Simulation summary

At the LDA level, In<sub>2</sub>Pb<sub>4</sub>Sn in R-3m shows a density of 10.13 g/cm³ and a states at Fermi level of 0.51 per eV per atom.